DFT results

When the Sr-Pd-Zn-Ga compound Sr2PdZnGa2 in Ibam, #72 is calculated with r2SCAN (remark: metallic, and in good metals electrons carry most of the heat), the bulk over shear modulus is 1.78, the longitudinal sound speed is 3.59 km/s, the transverse sound speed is 2.04 km/s, the mean sound speed is 2.26 km/s, the Debye temperature is 232 K and the minimum lattice thermal conductivity is 0.51 W/(m K). When SrSmAlO4 in I4mm is calculated with r2SCAN, the hole mass (in the ab plane) is 0.95 m_e and the hole mass (along c) is 22 m_e. We ran r2SCAN+rVV10 shifted to the HSE06 gap on C16H15BrN2OS2 in P-1, #2 and found that its refractive index at 589 nm (at 29° from c) is 1.68, its refractive index at 589 nm (at 41° from b) is 2.10 and its refractive index at 589 nm (at 37° from a) is 2.34. We ran r2SCAN on scandium zinc boride (Sc2ZnB2) in Cmmm, #65 and found that its permittivity at 633 nm (ε1) is 4.4 and its permittivity at 633 nm (ε2) is 7.9. When lithium manganese fluoride (LiMn2F6) in C2, #5 is calculated with r2SCAN+U shifted to the HSE06 gap, the refractive index at long wavelengths is 1.55, the electronic permittivity is 2.39, the refractive index at 589 nm is 1.61, the birefringence at long wavelengths is 0.181, the birefringence at 589 nm is 0.305 and the onset of direct absorption at 1 per μm is 2.69 eV. We ran r2SCAN+rVV10 on potassium iron sulfide (K6FeS4) in P63mc, #186 and found that its field gradient Vzz (Fe) is 16.8 ×10²¹ V/m² and its field gradient's asymmetry (Fe) is 0.03. When KTaBr3Cl3 in R3m, #160 is calculated with HSE06, the computed least direct gap is 2.91 eV, the computed band gap with spin-orbit coupling is 2.78 eV and the computed least direct gap with spin-orbit coupling is 2.78 eV. When the Y-Fe-Ga compound YFe3Ga2 in P6/mmm, #191 is calculated with r2SCAN, the resistivity times mean free path along worst axis is 23.7 ×10⁻¹⁶ Ω m² and the spin polarisation of current is 59 %. When Zr2PdPtCu2In2 in P-4m2 is calculated with r2SCAN, the formation energy is -0.60 eV per atom. We ran r2SCAN on the Ca-Mg-Sn compound Ca8Mg2Sn in Immm, #71 and found that its width of hyperbolic range is 0.00 eV and its mean interband ε2 from 800 to 2500 nm is 31. When the Ti-Cu-In compound Ti3Cu2In3 in P-62m, #189 is calculated with r2SCAN, the elastic constant (C11) is 197 GPa, the elastic constant (C12) is 65.6 GPa, the elastic constant (C13) is 80.8 GPa, the elastic constant (C33) is 154 GPa and the elastic constant (C44) is 80.8 GPa. We ran r2SCAN+rVV10 on Ba3GeN in C2/m and found that its volume is 32.9 Å³ per atom. We ran r2SCAN on barium technetium hydride (BaTcH9) in P63/mmc, #194 and found that its electron density of states mass is 1.5 m_e, its effective density of conduction states at 300 K is 4.4e+19 per cm³, its distance to the next conduction band is 0.98 eV, its hole mass is 1.1 m_e, its hole density of states mass is 1.7 m_e and its effective density of valence states at 300 K is 5.7e+19 per cm³. We ran r2SCAN on potassium beryllium aluminum hydride (KBeAlH6) in P312, #149 and found that its formation energy is -0.15 eV per atom. We ran r2SCAN+U on Ca2AlTiO5 in Cc and found that its elastic constant (C11) is 223 GPa, its elastic constant (C12) is 89.5 GPa, its elastic constant (C13) is 81.8 GPa, its elastic constant (C22) is 226 GPa, its elastic constant (C23) is 117 GPa and its elastic constant (C33) is 180 GPa. We ran r2SCAN on Zr4InSiC2 in P-6m2, #187 and found that its colour CIELAB (L*) is 76, its colour CIELAB (a*) is 1, its colour CIELAB (b*) is 5 and its colour CIELAB (C*) is 5. We ran r2SCAN on the Sr-Ca-Mg compound SrCa3Mg in Pm-3m, #221 and found that its log moment slope with log volume is -2.57 and its hydrostatic bulk modulus is 17.9 GPa. We ran HSE06 on YScO2S in P21/m, #11 and found that its computed band gap is 3.98 eV. When Ca2ZnSn in Fm-3m is calculated with r2SCAN, the reflectance (450 nm) is 54 %, the reflectance (550 nm) is 55 %, the reflectance (633 nm) is 55 % and the reflectance (650 nm) is 55 %. We ran r2SCAN+rVV10 on HfTeS4 in P2/m, #10 and found that its elastic constant (C44) is 9.1 GPa, its elastic constant (C55) is 10.8 GPa, its elastic constant (C66) is 51.4 GPa, its elastic constant (C15) is 4.4 GPa, its elastic constant (C25) is -4.4 GPa and its elastic constant (C35) is -0.2 GPa. We ran r2SCAN on La6Cu6O17 in C2/m and found that its electrons per atom (filled shells, La 5d) is 1.1, its band centre from the Fermi level (filled shells, La 5d) is -2.97 eV, its electrons per atom (filled shells, La 4f) is 0.2, its band centre from the Fermi level (filled shells, La 4f) is -1.85 eV, its electrons per atom (filled shells, Cu 3d) is 9.1 and its band centre from the Fermi level (filled shells, Cu 3d) is -3.01 eV. When Na2In(CO3)(PO4) in P21/m is calculated with r2SCAN, the elastic constant (C44) is 11.4 GPa, the elastic constant (C55) is 14.1 GPa, the elastic constant (C66) is 13.1 GPa, the elastic constant (C15) is -8.0 GPa, the elastic constant (C25) is -7.1 GPa and the elastic constant (C35) is -12.2 GPa. We ran r2SCAN+U on Ra2V3HP6O22 in P-1 and found that its other spins edge below the valence band top is 1.76 eV and its other spins edge above the conduction band bottom is 1.28 eV. When the Ca-In-Sn compound Ca2InSn2 in P4/mbm, #127 is calculated with r2SCAN, the colour CIELAB (L*) is 77, the colour CIELAB (a*) is -1, the colour CIELAB (b*) is 0.00 and the colour CIELAB (C*) is 1. When samarium erbium indium selenide (SmErIn2Se4) in P2/m, #10 is calculated with r2SCAN+rVV10, the hole mass (normal to the ab plane) is 0.13 m_e, the hole mass (along b) is 0.36 m_e and the hole mass (along a) is 0.36 m_e. When the Y-Pt-Ga compound YPtGa6 in P4/mmm, #123 is calculated with r2SCAN, the reflectance (450 nm) is 59 %, the reflectance (550 nm) is 61 %, the reflectance (633 nm) is 60 % and the reflectance (650 nm) is 60 %. We ran r2SCAN with spin–orbit coupling on eakerite (Ca2Al2SnSi6O18(OH)2·2H2O) and found that its valence spin splitting is 0.00 meV, its valence spin splitting coefficient α is 0.00 eV Å, its conduction spin splitting is 0.00 meV and its conduction spin splitting coefficient α is 0.00 eV Å. When MnAg2Au8 in C2/m is calculated with r2SCAN, the log moment slope with log volume is 0.20 and the hydrostatic bulk modulus is 138 GPa. When palladium copper indium phosphide (Pd4CuInP) in P4/mmm, #123 is calculated with r2SCAN, the permittivity at 633 nm (ε1) is -2.0 and the permittivity at 633 nm (ε2) is 20. When Ta2VC3 in C2/m is calculated with r2SCAN, the elastic constant (C46) is 22.5 GPa. We ran r2SCAN on the La-Ag-Au-Al compound LaAgAu2Al2 in P-3m1, #164 and found that its mean Bader basin volume (La) is 22.8 Å³, its mean Bader basin volume (Ag) is 18.8 Å³, its mean Bader basin volume (Au) is 30.9 Å³ and its mean Bader basin volume (Al) is 10.0 Å³. When terbium nickel bromide (Tb6NiBr10) in P-1, #2 is calculated with r2SCAN+rVV10, the hole mass (at 10° from b) is 0.77 m_e, the hole mass (at 26° from the normal to the bc plane) is 1.9 m_e and the hole mass (at 12° from the normal to the ab plane) is 5.2 m_e.